Task: estimate the SevenNet-l3i5+D3(BJ) (machine-learned potential) result for ScInO3 [P63/mmc].
Answer: volume 13.0 Å³ per atom

Q: What does DFT (LDA) give for WMoSe2S2 [P3m1] (2 + 2 superlattice)?
A: The volume is 18.2 Å³ per atom.

Task: estimate the PET-OMAD-S (machine-learned potential) result for Ba2AgAuBi2 [P-3m1] (2 + 2 superlattice).
Answer: volume 31.9 Å³ per atom

Q: What does DFT-PBE give for W4AlTi [Cmmm] ((1+1) SL)?
A: The volume is 16.1 Å³ per atom.